| formula | symmetry | case | functional | remark | result |
|---|---|---|---|---|---|
| Al4In2Te3Se3 | - | sheet | r²SCAN+D4 | - | calculated band gap 2.08 eV |
| monoclinic Ba2Sn2HfZr3O12 | Cm, #8 | - | GGA-PBEsol | - | density 6.632 g/cm³; mean distance to the nearest neighbour 2.153 Å; lattice constant a 8.391 Å; lattice constant b 8.306 Å; lattice constant c 9.301 Å; β of the conventional cell 116.7 ° |
| rhombohedral Zn2Ga3AlO8 | R-3m, #166 | neutral V_Zn defect, 28-atom cell | GGA-PBEsol | - | mean outward shift of the defect site's first shell of neighbours 0.085 Å; largest shift of a host atom 0.096 Å |
| Co4Pd3 | - | (100) film, about 10 Å thick ({211} on the underlying cubic axes), with Ni for the outermost Pd | GGA-PBEsol | - | mean distance to the nearest neighbour 2.421 Å; height between the outermost atoms 9.555 Å; distance from a replaced site to the nearest atom of the rest of the film 2.367 Å |
| Mg2In | P-62m | Au substituting for Mg (12-fold site), 16.7% Au | GGA-PBEsol | - | density of states within about 0.4 eV of the Fermi level 0.368 states/eV per atom |
| Ba2SrSi6 | P-1 | neutral Si vacancy (site 1 of 3), 36-atom cell | r²SCAN | - | mean outward shift of the defect site's first shell of neighbours -0.081 Å; largest shift of a host atom 0.236 Å |
| orthorhombic Fe3Co | Pmma, #51 | - | PET-OMat-S (machine-learned potential) | - | shear modulus (Hill average) 89.15 GPa; Young's modulus (Hill average) 224.6 GPa |
| quaternary Heusler VFeCoSi(110) slab | - | 4.0 Å film | GGA-PBEsol | - | net moment 0.05 μB/atom |
| CaPd2Ge2 | I4/mmm | (100) surface, 4.3 Å film | PET-OMAD-S (machine-learned potential) | - | surface energy 0.99 J/m2 |
| perovskite calcium zirconium sulfide | Pnma, #62 | - | GGA-PBE | doubtful | mean electron mass 0.45 m_e |
| triclinic BiSbAs2O10 | P-1, #2 | - | GGA-PBE | - | mean electron mass 0.64 m_e |
| orthorhombic CaZn2Cu3 | Cmmm, #65 | - | r²SCAN | doubtful | energy of mixing from CaZn5 and CaCu5 in the P6/mmm structure -27.45 meV/atom |